Simulation summary

## hydroxylated α-Al2O3(0001), with 15.3 bridging OH per nm², Al atom (bonded to C, and to 2 O of the surface) of intact adsorbed AlMe, coverage 0.73 per nm²
PBEsol ΔSCF on r2SCAN+rVV10 geometries results
remark: not checked against measurements; at best metastable, as a reacted form is lower; a bond of the surface opens
core-level Al 2p3/2 binding-energy shift (relative to Al bonded to C in gaseous AlMe): -4.79 eV

## clean AlN(10-10) surface, surface Al atom (bonded to 3 N, and to O of the adsorbate; level with the adsorbate-free surface's top heavy atom) beside intact adsorbed MoO2Cl2, coverage 1.08 per nm²
r2SCAN ΔSCF on r2SCAN+rVV10 geometries results
remark: its lab check passed, but had no case like this; partly dissociated, with a bond stretched by over 18%; at best metastable, as a reacted form is lower
core-level Al 2p3/2 binding-energy shift (relative to the substrate's own line): 0.31 eV
initial-state part of the Al 2p3/2 shift (relative to the substrate's own line): 0.13 eV
final-state (screening) part of the Al 2p3/2 shift (relative to the substrate's own line): 0.18 eV

## clean NiAl(110) surface, surface Al atom (bonded to 6 Ni and 3 Al, and to C of the adsorbate; 0.1 Å below the adsorbate-free surface's top heavy atom) beside reacted hexafluorobutadiene (split into 2 × F (on Al) and C4F4 (on Al and Ni)), coverage 1.08 per nm²
r2SCAN ΔSCF on r2SCAN+rVV10 geometries results
remark: its lab check passed, but had no case like this; other products may be lower
core-level Al 2p3/2 binding-energy shift (relative to the substrate's own line): 0.26 eV
initial-state part of the Al 2p3/2 shift (relative to the substrate's own line): 0.40 eV
final-state (screening) part of the Al 2p3/2 shift (relative to the substrate's own line): -0.14 eV

## clean RuAl(110) surface, surface Al atom (bonded to 6 Ru and 4 Al, and to Al of the adsorbate; 0.1 Å below the adsorbate-free surface's top heavy atom) beside intact adsorbed AlMe3, coverage 1.00 per nm²
PBEsol ΔSCF on r2SCAN+rVV10 geometries results
remark: its lab check passed, but had no case like this
core-level Al 2p3/2 binding-energy shift (relative to the substrate's own line): 0.15 eV

## O-covered Mo(110) (0.50 ML, threefold sites, 2×1), Al atom (in CH3AlCl; bonded to C and Cl, and to 2 O of the surface) of reacted AlMe2Cl (split into CH3AlCl (on Mo and O) and CH3 (on Mo)), coverage 0.89 per nm²
RPBE ΔSCF on r2SCAN+rVV10 geometries results
remark: not checked against measurements; other products may be lower
core-level Al 2p3/2 binding-energy shift (relative to Al bonded to 2 C and Cl in gaseous AlMe2Cl, after adding the adsorbate-free surface's work function): -1.18 eV

## bare Ta(110), Al atom (bonded to 4 Ta of the surface) of reacted AlCl3 (split into Al (on Ta) and 3 × Cl (on Ta)), coverage 0.81 per nm²
RPBE ΔSCF on r2SCAN+rVV10 geometries results
remark: not checked against measurements; other products may be lower
core-level Al 2p3/2 binding-energy shift (relative to Al bonded to 3 Cl in gaseous AlCl3, after adding the adsorbate-free surface's work function): -5.94 eV

## non-crystalline SiO2 carrying 4.1 OH per nm² of surface, Al atom (bonded to 3 C, and to O of the surface) of intact adsorbed AlEt3, coverage 0.69 per nm²
HSE06 ΔSCF on r2SCAN+rVV10 geometries results
remark: not checked against measurements; one small patch, and a learned potential made the glass; the surface is metastable, as it has a lower form; at best metastable, as a reacted form is lower
core-level Al 2p3/2 binding-energy shift (relative to Al bonded to 3 C in gaseous AlEt3): -1.24 eV